formula, system, functional, remark, result
wurtzite ZnO with 33.3% Mg on the cation sublattice, "(0001) film at +2% biaxial strain, one quasi-random Zn32Mg16O48 cell, single domain", r2SCAN+rVV10, not checked against measurements, "33 component of the piezoelectric stress tensor e 1.88 C m⁻²; 31 component of the piezoelectric stress tensor e -0.57 C m⁻²; 15 component of the piezoelectric stress tensor e -0.39 C m⁻²; effective piezoelectric stress coefficient e31,f of a clamped film -1.95 C m⁻²"
"wurtzite Al₀.₆₇Sc₀.₃₃N with C and O substituting for 2.08% and 2.08% of the anions, respectively", "stress-free, one quasi-random Al32Sc16CN46O cell, single domain", hybrid DFT (HSE06), not checked against measurements, "33 component of the piezoelectric stress tensor e 2.54 C m⁻²; 31 component of the piezoelectric stress tensor e -0.73 C m⁻²; 15 component of the piezoelectric stress tensor e -0.23 C m⁻²; effective piezoelectric stress coefficient e31,f of a clamped film -2.35 C m⁻²"
"Ca and Si co-doped wurtzite AlN (25% and 25% of cation sites, respectively)", "stress-free, one quasi-random Al24Ca12Si12N48 cell, single domain", DFT (r2SCAN), not checked against measurements; functionals disagree widely, 33 component of the piezoelectric stress tensor e 0.70 C m⁻²
wurtzite AlN with Mg on 8.33% of the cation sites and Si on 8.33% of the cation sites, "(0001) film at -3% biaxial strain, one quasi-random Al40Mg4Si4N48 cell, single domain", DFT-PBEsol, not checked against measurements, "33 component of the piezoelectric stress tensor e 1.04 C m⁻²; 31 component of the piezoelectric stress tensor e -0.80 C m⁻²; 15 component of the piezoelectric stress tensor e -0.57 C m⁻²; effective piezoelectric stress coefficient e31,f of a clamped film -1.07 C m⁻²"
"Li and Ga co-doped wurtzite ZnO (4.17% and 4.17% of cation sites, respectively)", "stress-free, one quasi-random Zn44Li2Ga2O48 cell, single domain", r2SCAN+rVV10, not checked against measurements, "33 component of the piezoelectric stress tensor e 1.32 C m⁻²; 31 component of the piezoelectric stress tensor e -0.67 C m⁻²; 15 component of the piezoelectric stress tensor e -0.52 C m⁻²; effective piezoelectric stress coefficient e31,f of a clamped film -1.35 C m⁻²"
"wurtzite ZnO doped with La (4.17% of cation sites), charge-compensated by cation vacancies (2.08% of cation sites)", "stress-free, one quasi-random Zn45La2O48 cell, single domain", hybrid DFT (HSE06), not checked against measurements, "33 component of the piezoelectric stress tensor e 1.17 C m⁻²; 31 component of the piezoelectric stress tensor e -0.50 C m⁻²; 15 component of the piezoelectric stress tensor e -0.43 C m⁻²; effective piezoelectric stress coefficient e31,f of a clamped film -1.05 C m⁻²"
polar Pca2₁ phase of HfO₂ doped with N on 3.12% of anion sites and compensated by vacancies on 1.56% of O sites, "(111) film at -2% biaxial strain, Hf32O61N2 cell, single domain, axis 1 the long one and 3 along the polarization as counted from fluorite", DFT-PBEsol, not checked against measurements, 33 component of the piezoelectric stress tensor e -1.34 C m⁻²; 31 component of the piezoelectric stress tensor e -1.01 C m⁻²; 32 component of the piezoelectric stress tensor e -1.33 C m⁻²; 15 component of the piezoelectric stress tensor e -0.08 C m⁻²; 24 component of the piezoelectric stress tensor e 0.72 C m⁻²
wurtzite Al₀.₆₇Sc₀.₃₃N with 8.33% Gd on the cation sublattice, "stress-free, one quasi-random Al28Sc16Gd4N48 cell, single domain", r2SCAN+rVV10, not checked against measurements, "33 component of the piezoelectric stress tensor e 2.50 C m⁻²; 31 component of the piezoelectric stress tensor e -0.70 C m⁻²; 15 component of the piezoelectric stress tensor e -0.30 C m⁻²; effective piezoelectric stress coefficient e31,f of a clamped film -2.32 C m⁻²"
Hf₀.₅Zr₀.₅O₂ (Pca2₁) doped with Ce at 6.25% of the cation sublattice, "stress-free, one quasi-random Hf15Zr15Ce2O64 cell, single domain, axis 1 the long one and 3 along the polarization as counted from fluorite", DFT-PBEsol, not checked against measurements, 33 component of the piezoelectric stress tensor e -1.52 C m⁻²; 31 component of the piezoelectric stress tensor e -1.49 C m⁻²; 32 component of the piezoelectric stress tensor e -1.59 C m⁻²; 15 component of the piezoelectric stress tensor e -0.20 C m⁻²; 24 component of the piezoelectric stress tensor e 0.72 C m⁻²
polar o-phase (Pca21) Hf₀.₇₅Zr₀.₂₅O₂ containing uncompensated O vacancies at a site concentration of 3.12%, "stress-free, one quasi-random Hf24Zr8O62 cell, single domain, axis 1 the long one and 3 along the polarization as counted from fluorite", DFT (r2SCAN), not checked against measurements, 33 component of the piezoelectric stress tensor e -1.63 C m⁻²; 31 component of the piezoelectric stress tensor e -1.69 C m⁻²; 32 component of the piezoelectric stress tensor e -1.50 C m⁻²; 15 component of the piezoelectric stress tensor e -0.26 C m⁻²; 24 component of the piezoelectric stress tensor e 0.64 C m⁻²
HfO₂ (polar orthorhombic Pca2₁) doped with Co on 3.12% of the cation sublattice and charge-balanced by vacancies on 1.56% of O sites, "stress-free, one quasi-random Hf31CoO63 cell, single domain, axis 1 the long one and 3 along the polarization as counted from fluorite", DFT (r2SCAN), not checked against measurements, 33 component of the piezoelectric stress tensor e -1.18 C m⁻²; 31 component of the piezoelectric stress tensor e -1.74 C m⁻²; 32 component of the piezoelectric stress tensor e -1.46 C m⁻²; 15 component of the piezoelectric stress tensor e -0.29 C m⁻²; 24 component of the piezoelectric stress tensor e 0.58 C m⁻²
wurtzite AlN with 8.33% Gd on the cation sublattice, "(0001) film at -3% biaxial strain, one quasi-random Al44Gd4N48 cell, single domain", DFT (r2SCAN), not checked against measurements, "33 component of the piezoelectric stress tensor e 1.00 C m⁻²; 31 component of the piezoelectric stress tensor e -0.74 C m⁻²; 15 component of the piezoelectric stress tensor e -0.57 C m⁻²; effective piezoelectric stress coefficient e31,f of a clamped film -1.04 C m⁻²"
wurtzite AlN with 50% Sc on the cation sublattice, "(0001) film at -1% biaxial strain, one quasi-random Al24Sc24N48 cell, single domain", r2SCAN+rVV10, not checked against measurements, "33 component of the piezoelectric stress tensor e 3.35 C m⁻²; 31 component of the piezoelectric stress tensor e -0.87 C m⁻²; 15 component of the piezoelectric stress tensor e -0.18 C m⁻²; effective piezoelectric stress coefficient e31,f of a clamped film -4.30 C m⁻²"
ZrO₂ (polar orthorhombic Pca2₁) doped with B on 12.5% of the cation sublattice and charge-balanced by vacancies on 3.12% of O sites, "stress-free, one quasi-random Zr28B4O62 cell, single domain, axis 1 the long one and 3 along the polarization as counted from fluorite", DFT-PBEsol, not checked against measurements; the polar phase is strongly distorted, 33 component of the piezoelectric stress tensor e -0.76 C m⁻²; 31 component of the piezoelectric stress tensor e -0.91 C m⁻²; 32 component of the piezoelectric stress tensor e -0.65 C m⁻²; 15 component of the piezoelectric stress tensor e -0.20 C m⁻²; 24 component of the piezoelectric stress tensor e 0.41 C m⁻²
wurtzite Al0.67Sc0.33N with Y on 8.33% of the cation sites, "(0001) film at -2% biaxial strain, one quasi-random Al28Sc16Y4N48 cell, single domain", r2SCAN+rVV10, not checked against measurements, "33 component of the piezoelectric stress tensor e 2.00 C m⁻²; 31 component of the piezoelectric stress tensor e -0.71 C m⁻²; 15 component of the piezoelectric stress tensor e -0.45 C m⁻²; effective piezoelectric stress coefficient e31,f of a clamped film -1.82 C m⁻²"
"wurtzite GaN doped with Si (18.8% of cation sites), charge-compensated by cation vacancies (6.25% of cation sites)", "stress-free, one quasi-random Ga36Si9N48 cell, single domain", DFT (r2SCAN), not checked against measurements, "33 component of the piezoelectric stress tensor e 0.76 C m⁻²; 31 component of the piezoelectric stress tensor e -0.40 C m⁻²; 15 component of the piezoelectric stress tensor e -0.27 C m⁻²; effective piezoelectric stress coefficient e31,f of a clamped film -0.58 C m⁻²"
"Mg and V co-doped wurtzite AlN (33.3% and 16.7% of cation sites, respectively)", "stress-free, one quasi-random Al24Mg16V8N48 cell, single domain", hybrid DFT (HSE06), not checked against measurements; functionals disagree widely, 33 component of the piezoelectric stress tensor e 2.06 C m⁻²
wurtzite Al0.67Sc0.33N with B on 16.7% of the cation sites, "(0001) film at +3% biaxial strain, one quasi-random Al24Sc16B8N48 cell, single domain", r2SCAN+rVV10, not checked against measurements, "33 component of the piezoelectric stress tensor e 3.09 C m⁻²; 31 component of the piezoelectric stress tensor e -0.43 C m⁻²; 15 component of the piezoelectric stress tensor e -0.17 C m⁻²; effective piezoelectric stress coefficient e31,f of a clamped film -2.69 C m⁻²"
"wurtzite ZnO doped with Y (8.33% of cation sites), charge-compensated by cation vacancies (4.17% of cation sites)", "stress-free, one quasi-random Zn42Y4O48 cell, single domain", DFT (r2SCAN), not checked against measurements; functionals disagree widely, 33 component of the piezoelectric stress tensor e 0.95 C m⁻²
HfO₂ (Pca2₁) doped with Ce at 3.12% of the cation sublattice, "stress-free, one quasi-random Hf31CeO64 cell, single domain, axis 1 the long one and 3 along the polarization as counted from fluorite", r2SCAN+rVV10, not checked against measurements, 33 component of the piezoelectric stress tensor e -1.46 C m⁻²; 31 component of the piezoelectric stress tensor e -1.55 C m⁻²; 32 component of the piezoelectric stress tensor e -1.46 C m⁻²; 15 component of the piezoelectric stress tensor e -0.22 C m⁻²; 24 component of the piezoelectric stress tensor e 0.64 C m⁻²
wurtzite AlN with 16.7% Gd on the cation sublattice, "(0001) film at 0% biaxial strain, one quasi-random Al40Gd8N48 cell, single domain", r2SCAN+rVV10, not checked against measurements, "33 component of the piezoelectric stress tensor e 1.58 C m⁻²; 31 component of the piezoelectric stress tensor e -0.69 C m⁻²; 15 component of the piezoelectric stress tensor e -0.41 C m⁻²; effective piezoelectric stress coefficient e31,f of a clamped film -1.29 C m⁻²"
wurtzite Al₀.₆₇Sc₀.₃₃N with 8.33% Ga on the cation sublattice, "(0001) film at 0% biaxial strain, one quasi-random Al28Sc16Ga4N48 cell, single domain", DFT (LDA), not checked against measurements, "33 component of the piezoelectric stress tensor e 2.76 C m⁻²; 31 component of the piezoelectric stress tensor e -0.80 C m⁻²; 15 component of the piezoelectric stress tensor e -0.27 C m⁻²; effective piezoelectric stress coefficient e31,f of a clamped film -2.82 C m⁻²"
Hf₀.₅Zr₀.₅O₂ (polar orthorhombic Pca2₁) doped with Ba on 3.12% of the cation sublattice and charge-balanced by vacancies on 1.56% of O sites, "(001) film at -2% biaxial strain, one quasi-random Zr16Hf15BaO63 cell, single domain, axis 1 the long one and 3 along the polarization as counted from fluorite", DFT (LDA), not checked against measurements; functionals disagree widely, 33 component of the piezoelectric stress tensor e -1.21 C m⁻²
Hf₀.₅Zr₀.₅O₂ (polar orthorhombic Pca2₁) doped with Sr on 3.12% of the cation sublattice and charge-balanced by vacancies on 1.56% of O sites, "(001) film at +1% biaxial strain, one quasi-random Zr16Hf15SrO63 cell, single domain, axis 1 the long one and 3 along the polarization as counted from fluorite", DFT (LDA), not checked against measurements, 33 component of the piezoelectric stress tensor e -1.84 C m⁻²; 31 component of the piezoelectric stress tensor e -1.46 C m⁻²; 32 component of the piezoelectric stress tensor e -1.64 C m⁻²; 15 component of the piezoelectric stress tensor e -0.26 C m⁻²; 24 component of the piezoelectric stress tensor e 0.60 C m⁻²
wurtzite ZnO with 8.33% Ca on the cation sublattice, "(0001) film at +3% biaxial strain, one quasi-random Zn44Ca4O48 cell, single domain", r2SCAN+rVV10, not checked against measurements, "33 component of the piezoelectric stress tensor e 2.00 C m⁻²; 31 component of the piezoelectric stress tensor e -0.43 C m⁻²; 15 component of the piezoelectric stress tensor e -0.36 C m⁻²; effective piezoelectric stress coefficient e31,f of a clamped film -1.90 C m⁻²"
wurtzite GaN with 33.3% In on the cation sublattice, "(0001) film at +3% biaxial strain, one quasi-random Ga32In16N48 cell, single domain", DFT-PBEsol, not checked against measurements, "33 component of the piezoelectric stress tensor e 1.35 C m⁻²; 31 component of the piezoelectric stress tensor e -0.22 C m⁻²; 15 component of the piezoelectric stress tensor e -0.19 C m⁻²; effective piezoelectric stress coefficient e31,f of a clamped film -0.65 C m⁻²"
wurtzite GaN with 33.3% La on the cation sublattice, "(0001) film at 0% biaxial strain, one quasi-random Ga32La16N48 cell, single domain", DFT (LDA), not checked against measurements, "33 component of the piezoelectric stress tensor e 1.15 C m⁻²; 31 component of the piezoelectric stress tensor e -1.25 C m⁻²; 15 component of the piezoelectric stress tensor e -0.85 C m⁻²; effective piezoelectric stress coefficient e31,f of a clamped film -1.82 C m⁻²"
ZrO₂ (polar orthorhombic Pca2₁) doped with Cd on 6.25% of the cation sublattice and charge-balanced by vacancies on 3.12% of O sites, "stress-free, one quasi-random Zr30Cd2O62 cell, single domain, axis 1 the long one and 3 along the polarization as counted from fluorite", DFT (LDA), not checked against measurements, 33 component of the piezoelectric stress tensor e -1.41 C m⁻²; 31 component of the piezoelectric stress tensor e -0.66 C m⁻²; 32 component of the piezoelectric stress tensor e -1.58 C m⁻²; 15 component of the piezoelectric stress tensor e -0.03 C m⁻²; 24 component of the piezoelectric stress tensor e 0.66 C m⁻²
ZrO₂ (Pca2₁) doped with Te at 6.25% of the cation sublattice, "stress-free, one quasi-random Zr30Te2O64 cell, single domain, axis 1 the long one and 3 along the polarization as counted from fluorite", DFT-PBEsol, not checked against measurements, 33 component of the piezoelectric stress tensor e -1.17 C m⁻²; 31 component of the piezoelectric stress tensor e -1.56 C m⁻²; 32 component of the piezoelectric stress tensor e -1.51 C m⁻²; 15 component of the piezoelectric stress tensor e -0.28 C m⁻²; 24 component of the piezoelectric stress tensor e 0.72 C m⁻²
"HfO₂ (polar orthorhombic, No. 29) doped with Al and Nb on 3.12% and 3.12% of the cation sites respectively", "stress-free, one quasi-random Hf30AlNbO64 cell, single domain, axis 1 the long one and 3 along the polarization as counted from fluorite", hybrid DFT (HSE06), not checked against measurements, 33 component of the piezoelectric stress tensor e -1.45 C m⁻²; 31 component of the piezoelectric stress tensor e -2.43 C m⁻²; 32 component of the piezoelectric stress tensor e -1.58 C m⁻²; 15 component of the piezoelectric stress tensor e -0.43 C m⁻²; 24 component of the piezoelectric stress tensor e 0.58 C m⁻²
wurtzite AlN with 33.3% Y on the cation sublattice, "stress-free, one quasi-random Al32Y16N48 cell, single domain", DFT (LDA), not checked against measurements, "33 component of the piezoelectric stress tensor e 2.31 C m⁻²; 31 component of the piezoelectric stress tensor e -0.86 C m⁻²; 15 component of the piezoelectric stress tensor e -0.44 C m⁻²; effective piezoelectric stress coefficient e31,f of a clamped film -2.21 C m⁻²"
polar Pca2₁ ZrO₂ with cation-site La and anion-site F fractions of 6.25% and 3.12% respectively, "stress-free, one quasi-random Zr30La2O62F2 cell, single domain, axis 1 the long one and 3 along the polarization as counted from fluorite", hybrid DFT (HSE06), not checked against measurements, 33 component of the piezoelectric stress tensor e -1.42 C m⁻²; 31 component of the piezoelectric stress tensor e -2.13 C m⁻²; 32 component of the piezoelectric stress tensor e -1.61 C m⁻²; 15 component of the piezoelectric stress tensor e -0.36 C m⁻²; 24 component of the piezoelectric stress tensor e 0.69 C m⁻²